Computed values

Task: estimate the r²SCAN-D4//PBE0-D3(BJ) result for the gas-phase reaction SeEt2 + HF → SeEtF + C2H6 (remark: not checked against measurements).
Answer: reaction enthalpy at 298 K 52.7 kJ mol⁻¹

Task: estimate the r²SCAN ΔSCF result for an O atom (neighbours In at 2.12 Å (which has 4 O), In at 2.14 Å (5 O), In at 2.17 Å (6 O)) in amorphous In2O3 (melt-quench model no. 3, without defects) (remark: not checked against measurements; a learned potential made the glass).
Answer: XPS chemical shift ΔEb of the O 1s level relative to its mean in the defect-free film -0.27 eV

Q: What does ωB97M-V without VV10//ωB97X-D3(BJ) give for gaseous As(CF3)3 (name: tris(trifluoromethyl)arsine) (remark: not checked against measurements)?
A: The static electronic polarizability (αxx + αyy + αzz)/3 is 11.4 Å³.

Q: What does HSE06 ΔSCF on r²SCAN+rVV10 geometries give for an O atom (bonded to C and Hf, and to Hf of the surface; one of 2 alike) of intact adsorbed Hf(OMe)4 on OH-terminated m-HfO2(-111) (terminal OH: 2.3 nm⁻², bridging OH: 2.3 nm⁻²) (θ = 0.76 nm⁻²) (remark: its lab check passed, but had no case like this; a bond of the surface opens)?
A: The O 1s XPS binding energy referred to the vacuum level of the surface before adsorption and calibrated to a single measured peak is 536.50 eV and the EB(O 1s) − EB(substrate O 1s) is 1.30 eV.

Task: estimate the HSE06 at r²SCAN's lattice result for As on Si's site next to C on Si's site in diamond cubic Si [Fd-3m] (charge -1, C3v symmetry).
Answer: average distance between the defect C and its 3 neighbouring Si atoms in a supercell of 64 lattice sites sampled at a single k-point 1.872 angstrom

Q: What does LDA give for rock salt AlN with Ca on 4.17% of the cation sites and Ta on 2.08% of the cation sites (stress-free, one quasi-random Al45Ca2TaN48 cell) (remark: the same calculation in r2SCAN+rVV10 missed its lab check)?
A: The energy difference from the wurtzite phase, E − E_wurtzite is 186.9 meV per formula unit.

Task: estimate the B3LYP-D4/C-PCM with no outer waters result for aqueous [Al(C2H5O7P2)(OH)(H2O)3]⁻ (octahedral, singlet, ligand bound by 2 phosphoryl O, protonated at alcohol O and phosphoryl O; ligand, in any protonation state: 1-hydroxyethane-1,1-diphosphonate).
Answer: shortest bond length from Al to the ligand's phosphoryl O 1.854 Å, longest bond length from Al to the ligand's phosphoryl O 1.874 Å, Al–OOH distance 1.834 angstrom, shortest Al–OH2 bond length 1.968 angstrom and maximum Al–O(water) bond length 1.994 angstrom

Task: estimate the r²SCAN+rVV10 result for an N atom (bonded to 2 C and Ga) of intact adsorbed Ga(NMe2)3 on α-cristobalite SiO2(101) with 4.9 single silanols per nm² (coverage 0.61 per nm²) (remark: at best metastable, as a reacted form is lower).
Answer: smallest bond length d(N–C) 1.45 angstrom, max. N-C bond distance 1.46 angstrom, nitrogen–gallium bond length 1.88 angstrom and z − z(top heavy atom of the adsorbate-free surface) 2.7 angstrom

Q: What does PBEsol give for Pca2₁ ZrO2 with 12.5% La on cation sites and compensating vacancies on 3.12% of O sites, dopants filling adjacent cation planes perpendicular to the b axis in turn (uniform P → −P switching, O through the cation planes via Pbcm, unstressed Zr28La4O62 cell) (remark: the same calculation in r2SCAN+rVV10 missed its lab check; includes an atom's hop to another site; real films switch at far lower fields)?
A: The intrinsic coercive field from the maximum slope of the switching path, forward is 16.4 MV/cm and the theoretical intrinsic coercivity from the steepest slope of the polarization-reversal path, backward is 14.7 MV/cm.

Q: What does RPBE//rev-vdW-DF2 give for the reaction Al(C2H5)(acac)* → Al(C2H5)* + acac* on Al/Rh-terminated RhAl(110) (acac: acetylacetonate) (remark: this method puts whole depositions too far uphill)?
A: The reaction energy relative to isolated adsorbed species, without coadsorbate interactions is 0.57 eV.

Task: estimate the rev-vdW-DF2 with HSE06 band edges result for a Cl dopant on a N site in silicon carbodiimide nitride (Si2CN4) [Aea2, no. 41] (Wyckoff position 8b, coordinated by 1 C at an average distance of 1.21 Å, chemical potentials referenced to the elemental phases (Δμi = 0)) (remark: not converged with the cell's size; not checked against measurements).
Answer: ΔHf (EF = E_VBM + Eg/2) 1.04 eV and favoured charge state with the Fermi energy at the middle of the band gap 0.00 e

Task: estimate the r²SCAN+rVV10 result for the reaction GeCl2(g) + Cl* → GeCl3* (insertion in a surface bond) at a surface Ge atom next to Si on Cl-saturated Si(001)-(2×1) surface (periodic cell with a 2.36 nm² cross section) (remark: not checked against measurements).
Answer: activation energy Ea measured from the adsorbed state 0.61 eV, TS energy relative to isolated reactants 0.22 eV, Ea,rev 0.98 eV and overall ΔE‡ (greatest rise from any state to any that follows it) 0.61 eV

Task: estimate the a collision-limit estimate on ωB97M-V//PBE0-D3(BJ) result for the gas-phase reaction MoBr5 → MoBr4 + Br (remark: not checked against measurements; unsure, as CCSD(T) disagrees).
Answer: log10 of the upper-bound first-order rate constant (s⁻¹) in the high-pressure limit at 200 °C 5.8, log10 of the upper-bound first-order rate constant (s⁻¹) in the high-pressure limit at 300 °C 7.5 and log10 of the upper-bound first-order rate constant (s⁻¹) in the high-pressure limit at 400 °C 8.7

Q: What does PBEsol give for NaPd3H2 [Cmmm] (r2SCAN structure, axes c < a < b)?
A: The G/A (ballistic) across (001) is 0.652 ×10¹⁵ S/m², the G/A (ballistic) across (100) is 0.390 ×10¹⁵ S/m², the G/A (ballistic) across (010) is 0.493 ×10¹⁵ S/m², the G/A (ballistic) across (110) is 0.399 ×10¹⁵ S/m², the G/A (ballistic) across (101) is 0.612 ×10¹⁵ S/m² and the G/A (ballistic) across (011) is 0.630 ×10¹⁵ S/m².

Task: estimate the HSE06 result for lithium- and boron-codoped wurtzite ZnO, with 16.7% and 16.7% of cation sites occupied, respectively (cell and ions relaxed to zero stress, one Zn32Li8B8O48 SQS cell, single ferroelectric domain) (remark: not checked against measurements).
Answer: elastic stiffness constant C11 158 GPa, elastic stiffness constant C12 74 GPa, elastic stiffness constant C13 67 GPa, elastic stiffness constant C33 146 GPa and elastic stiffness constant C44 40 GPa

Task: estimate the TASK on r²SCAN geometries result for Mg-doped InAs (F-43m, 5.6×10²⁰ cm⁻³, 3.12% of In sites substituted) (periodic impurity array (q = 0), undoped r2SCAN+rVV10 latt. params., w/o SOC) (remark: not checked against measurements).
Answer: Ω_cell × rms hole–dopant matrix element Mkk′ for k and k′ 0.52 Å⁻¹ apart at 0.24 eV from the band edge 15 eV Å³